Simulation summary

When the Ta_Cu–S_Cu defect pair in Cu in Fm$\bar{3}$m (2.46 Å pair in a 108-site cell, parent sites 2.53 Å apart, 4 host atoms common to both first shells) is calculated with r2SCAN meta-GGA (remark: this method missed its lab check on indium's pairs in Cu and Ag; the interaction reaches far, so further shells and periodic images may matter), the pair binding energy (positive when binding is favorable) is 0.286 eV.
We ran r2SCAN meta-GGA on the Cu_Mo-O_i pair in Mo in Im$\bar{3}$m (periodic simulation cell of 108 sites) (remark: not checked against measurements; the interaction reaches far, so further shells and periodic images may matter) and found that its maximum binding energy among the configurations examined (attraction positive) is 1.046 eV.
We ran r2SCAN meta-GGA on the Al_Ru–Ti_Ru defect pair in Ru in P6$_{3}$/mmc (2.77 Å pair in a 96-site cell, parent sites 2.65 Å apart, 4 host atoms common to both first shells) (remark: this method missed its lab check on indium's pairs in Cu and Ag; may not be converged with the k-mesh) and found that its pair binding energy (positive when binding is favorable) is -0.025 eV.